DFT results

When the point defect F_i in bixbyite indium(III) oxide (space group Ia-3, no. 206) (charge state -1, free-carrier scattering neglected) is calculated with HSE06 (partly with r2SCAN force constants) + T-matrix and Boltzmann transport (remark: the same calculation in r2SCAN missed its lab check on dopants that give free carriers; the defect's scattering is probably a little low), the threshold defect concentration (lowering the lattice thermal conductivity at 300 K by 10%) is 1.9e+20 cm⁻³.
We ran r2SCAN on HSE06 geometries on As on O's site in monoclinic HfO2 (space group P21/c) (charge 0, spin 1/2, on the O site with 3 Hf at a mean 2.08 Å, about C1 symmetry, nucleus: As with 4 Hf at 2.46 to 2.79 Å and 3 O at 2.59 to 2.79 Å, part of the defect and with the most spin) (remark: this charge is never the stable one) and found that its quadrupole coupling eQVzz/h of ⁷⁵As is 261 MHz and its net spin on the atom (in its Voronoi cell) is 0.559 electrons.
We ran transition-state theory on r2SCAN+rVV10 (no better than guessing on published processes) on the initial uptake of HfCl4 with no inhibitor on pristine Ru(0001) compared to a-HfO2 with a surface OH density of 6.7 per nm² (10 Pa precursor partial pressure) (remark: this method missed its lab check on sticking probabilities; first steps on ideal surfaces, not a film's selectivity; one patch of a glass that a learned potential made; this approach missed its lab check on selectivity; uptake on HfO2 may be too high; uptake on Ru(0001) may be too high) and found that its log10 of the uptake rate on Ru(0001) over that on HfO2 (150 °C) is 0.0, its log10 of the uptake rate on Ru(0001) over that on HfO2 (250 °C) is 0.0 and its log10 of the uptake rate on Ru(0001) over that on HfO2 (350 °C) is 0.0.
We ran PBEsol ΔSCF on r2SCAN geometries on vanadium at the Ga position in beta-gallium(III) oxide (space group C2/m, no. 12) (charge +2, on the Ga site with 4 O at 1.84 to 1.87 Å, atom: O with 1 V at 1.73 Å and 1 Ga at 2.11 Å, 1.7 Å from the defect) (remark: such values missed their lab check) and found that its core-level O 1s binding-energy shift (relative to the same site in the perfect crystal) is 0.93 eV and its core-level O 1s binding-energy shift (relative to the mean over O's sites in the perfect crystal) is 1.04 eV.
When the recoil ejection of O from the surface of bare monoclinic ZrO2(-111) (kick along the outward normal to the O atom, which has 3 O-Zr bonds to the surface and lies 0.45 Å below the highest atom, 1.33 nm² cell at 0 K) is calculated with PBEsol on r2SCAN geometries (remark: not checked against measurements), the frozen-atom removal energy (to take neutral O far away with every atom frozen) is 9.72 eV.
We ran r²SCAN on the Si-terminated fluorite CoSi2(111) / 4 atomic planes of bcc Mo(110) / Si-terminated fluorite CoSi2(111) junction (bottom/middle/top, surface cell ratio 8:15:8, ε_max = 3%, in-plane rotation of close-packed rows between adjacent crystals 5° (lower interface), 5° (upper interface), leads co-oriented) (remark: an idealized interface) and found that its net Bader charge per area of the lower CoSi2 is -2.2 e/nm², its net Bader charge per area of the Mo is 4.5 e/nm² and its net Bader charge per area of the upper CoSi2 is -2.2 e/nm².
We ran r2SCAN ΔSCF on the O atom (of those within 4 Å) whose 1s level changes most at an O vacancy holding one H (charge +1) in amorphous Ga-Zn oxide (Ga:Zn = 1:5) (remark: not checked against measurements; a learned potential made the glass; without the cell's charged background, about 0.2 eV higher per unit of positive charge; some sites include a lasting rearrangement of the glass) and found that its core-level O 1s binding-energy shift (relative to its element's mean in the defect-free film, mean over 6 sites) is 0.19 eV, its core-level O 1s binding-energy shift (relative to its element's mean in the defect-free film, lowest of 6 sites) is -0.51 eV and its core-level O 1s binding-energy shift (relative to its element's mean in the defect-free film, highest of 6 sites) is 0.83 eV.
When the breakup of the free negative ion Te(CF3)Cl⁻ into Te(CF3) and Cl⁻ fragments is calculated with ωB97M-V//ωB97X-D3(BJ) (remark: not checked against measurements), the dissociation energy at 0 K is 1.00 eV.
We ran TASK on an O vacancy with added 2 H near the interface of amorphous SiO2 on amorphous InGaZnO4 (model 2) (1.7 Å into the amorphous SiO2 from interface 1) (remark: one site in one model; shallow levels aren't counted; the passivant doesn't stay bonded at the defect; includes a wider rearrangement of the stack; its depth differs with its charge) and found that its stable charge with the Fermi level at the VBM of amorphous InGaZnO4 is 4 e and its stable charge with the Fermi level at the CBM of amorphous InGaZnO4 is 0.00 e.
When the gas-phase dissociative electron attachment e⁻ + 4-MeC6H4NH2 → C7H7⁻ (SMILES Cc1cc[c]cc1) + NH2 (parent molecule: 4-methylaniline) is calculated with PBE0-D3(BJ)//ωB97X-D3(BJ) (remark: not checked against measurements), the thermochemical threshold energy at 0 K is 3.53 eV.
We ran r2SCAN on HSE06 geometries on Hf_In–V_Ga in monoclinic InGaZnO4 (IGZO) (space group P2/m, no. 10) (Ga and Zn ordered in rows, charge -1, spin 1/2, on the In site with 6 O at a mean 2.19 Å, about C1 symmetry, nucleus: Ga with 5 O at 1.80 to 2.17 Å, 2.17 Å from the atom with the most spin) (remark: the isotropic part lacks core polarization; in a test radical the isotropic part was over 25% off the all-electron value) and found that its isotropic ⁶⁹Ga hyperfine coupling a is -44.2 MHz and its axial ⁶⁹Ga hyperfine coupling b (A∥ = a + 2b) is -1.05 MHz.
When a C atom (in C3H8HfN; bonded to 2 H, N and C) of the adsorbed product of the step O-H* + (O)2Hf(NEtMe)2* → (O)3Hf(NEtMe)* + HNEtMe (earlier: Hf(NEtMe)4 binds at O-H and loses NEtMe as HNEtMe, then the grafted group loses NEtMe as HNEtMe to another O-H) on hydroxylated α-Al2O3 (0001) facet with bridge-bonded OH at a surface concentration of 15.3/nm² (surface coverage 0.73 nm⁻²) is calculated with PBEsol ΔSCF on r2SCAN+rVV10 geometries (remark: its lab check passed, but had no case like this; the product may have lower forms), the core-level C 1s binding energy (from the vacuum level of the adsorbate-free surface, calibrated to one measured line) is 289.81 eV.
When Ti_Al at the Σ5 (310)[001] STGB of CsCl-type RuAl (one solute per 0.84 nm² of boundary area) is calculated with PBEsol (remark: not checked against measurements), the segregation energy from a substitutional site in bulk RuAl (negative if bound) (most stable site) is 0.11 eV.
We ran r2SCAN+rVV10 on HCOOH adsorbed on hydroxylated bixbyite Y2O3(111), with 3.1 bridging OH per nm² (coverage 0.52 per nm², reacted: split into CHO2 (on Y) and H (on O), 1 O-H bond opened) (remark: not checked against measurements; other products may be lower) and found that its reactive adsorption energy from the gas (negative if exothermic) is -2.77 eV.
When the gas-phase silylation WCl5 + SiHCl3 → W(SiCl3)Cl4 + HCl is calculated with PBE0-D3(BJ)//ωB97X-D3(BJ) (remark: not checked against measurements; strong spin-orbit coupling is left out), the reaction enthalpy at 298 K is 69.7 kJ/mol.
We ran r²SCAN on an O atom (bonded to 3 In and 1 Zn at 1.91 to 2.31 Å) in amorphous InZnO_x (In/Zn = 2/1) (melt-quench model no. 2, without defects) (remark: such values missed their lab check; a learned potential made the glass) and found that its quadrupole coupling C_Q of ¹⁷O is -1.59 MHz and its field-gradient asymmetry η is 0.56.